GGA-PBEsol run on Sc5HfCu4 (P4/mmm), Ta substituting for Hf, 1 in 4 finished: substitution energy E_sub = 0.4 eV